| compound | space group | case | theory | remark | result |
|---|---|---|---|---|---|
| NbSmNaKO5 | P4/nmm | - | r2SCAN meta-GGA | - | magnetization M 0.56 Bohr magnetons per atom |
| Y2LuScO6 | P21/c | (010) surface, 10.9 Å film | r2SCAN meta-GGA | - | IP 5.60 eV |
| Zn4CdMg3O8 | P3m1 | V_Zn[0] defect (site 1 of 4), 48-atom simulation cell, with respect to the elemental phases | DFT (PBEsol) | - | E_f 5.51 eV |
| Pt4PdNi3Ge8 | Cm | Cu substituting for Ni (site 3 of 3), 1 in 6 | SOGGA | - | average DOS within approximately ±0.4 eV of the Fermi level 0.319 states/eV per atom |
| CuMg2As2O8 | P-1 | V_O[0] defect (site 1 of 4), calculated in a cell of 26 atoms | mTASK | - | total magnetization of the cell 2 Bohr magnetons; largest atomic spin magnetic moment 0.699 Bohr magnetons |
| Mg4TeSe3 | Pm-3m | - | DFT-LDA | - | median of the energy distribution of optical transitions 4.967 eV |
| In2TeSe | P-3m1 | sheet, 2 layers | r²SCAN+rVV10 | - | conduction band minimum below the vacuum level 4.53 eV |
| TaCs2SI5 | I4mm | Br_S defect, on 1 of 4 sublattice sites | PET-OMat-S+D3(BJ) (machine-learned potential) | - | substitution energy -0.24 eV |
| NaF3 | R-3m | Cl_F defect (4-fold site), on 1 of 24 sublattice sites | TM | doubtful: it includes the strain energy of another functional's geometry | substitution energy 0.70 eV |
| Sr2As3P3 | Cm | - | r2SCAN meta-GGA | - | volume 23.9 Å3/atom |
| SnPtY | P-62m | - | r²SCAN+SOC | doubtful: it includes the strain energy of another functional's geometry | formation energy -1.18 eV atom⁻¹ |
| Al2Cu2Ca (1 0 0) | P4/nmm | film 4.1 angstroms in thickness | HSE06 hybrid DFT | doubtful | average DOS within approximately ±0.2 eV of the Fermi level 0.368 states/eV per atom |
| InAgFr2Cl6 | Fm-3m | V_In[0] defect, calculated in a cell of 40 atoms | r2SCAN meta-GGA | - | mean radial displacement of the defect's first coordination shell (positive outward) 0.362 Å; maximum host-atom displacement 0.362 Å |
| Ru4NbTi3 (1 1 0) | P4/mmm | film 4.3 angstroms in thickness | DFT (PBEsol) | - | vacuum work function 4.43 eV |
| SnPbCd2Rb4 | Amm2 | - | DFT (PBEsol) | - | volume 40.6 Å3/atom |
| Bi2SmLi3 (10-10) | P-3m1 | film 8.1 angstroms in thickness | PBEsol+SOC | - | magnetization M 0.91 Bohr magnetons per atom |
| Ge2Bi2S2Te3 | R3m | - | DD-PBE0 | - | calculated largest eigenvalue gap in the neighborhood of the Fermi level 0.587 eV; calculated HOMO-LUMO gap 0.587 eV |
| Ag5Au4 (1 0 0) | I4/mmm | film 8.6 angstroms in thickness | MACE-MPA-0 (machine-learned potential) | - | specific surface energy 0.88 J m-2 |
| Pt3NiTa4Si4 | P-43m | - | r2SCAN meta-GGA | - | volume 17.0 Å3/atom |
| NbPtS2Se2 | Pm | - | HSE06+D3(BJ) | doubtful: it includes the strain energy of another functional's geometry | formation energy -0.65 eV atom⁻¹ |
| Nb2NiS6 | C2/m | Ni_i[0] defect, calculated in a cell of 27 atoms | HSE06 hybrid DFT | - | average DOS within approximately ±0.4 eV of the Fermi level 0.111 states/eV per atom; spin polarization near the Fermi level -8.82 %; total magnetization of the cell 1.006 Bohr magnetons; largest atomic spin magnetic moment 0.966 Bohr magnetons |
| ZnAuPdMg | F-43m | - | rMS-RPBEl | doubtful: it includes the strain energy of another functional's geometry | formation energy -0.55 eV atom⁻¹ |
| Mn2CoGe | F-43m | Pd substituting for Co, 1 in 8 | PBEsol+DMFT | - | highest long-lived on-site d-electron moment in the paramagnetic (PM) phase 3.338 Bohr magnetons; max. instantaneous d moment 3.538 Bohr magnetons |
| Ti4NbGe3 | I4/mcm | (101) surface, 11.3 Å film | rev-vdW-DF2 | - | vacuum work function 3.89 eV |